Cd$_2$ZnS$_2$Se [P3m1] (P = 6 GPa) was studied in DFT (LDA), where its mean electron mass equals 0.12 electron masses. EuRh2 [Fd-3m] (-3.6% biaxial strain in the (001) plane, other dimensions held) was studied in DFT-PBEsol, where its net moment equals 2.11 μB per atom. Within HSE12s, CdHg$_2$S$_2$Se [R3m] (ε$_{biax}$ = -2.25% in the (0001) plane, all other strains zero) is found to have a calculated band gap of 0.79 eV. SrCrO$_2$ [P4/mmm] was studied in v2-sregTM (remark: not the ground state), where its density of states within about 0.2 eV of the Fermi level equals 0.637 states/eV per atom, its mean Fermi velocity equals 2.373 10⁵ m/s, its spin polarisation near the Fermi level equals 72.22 % and its largest spin moment on one atom equals 2.730 μB. Within DFT (LDA), Ru$_3$Ni [I4/mmm] (P = 2 GPa) is found to have a density of states within about 0.2 eV of the Fermi level of 1.334 states/eV per atom and a mean Fermi velocity of 3.411 10⁵ m/s. CrB3 [R-3m] (on the lattice of MoB3) was studied in HSEsol, where its calculated band gap equals 0.00 eV. MgZn$_2$S$_3$ [P$\bar{3}$m1] was studied in DFT (r2SCAN), where its volume equals 16.7 Å³ per atom. Within PBEsol+DMFT, TaNb$_2$MoCo$_8$ [P3m1] (P = 5 GPa) is found to have a largest lasting moment of a d shell in the paramagnet of 0.327 μB, a largest instantaneous moment of a d shell of 1.790 μB and a mass enhancement of the quasiparticles of 1.391.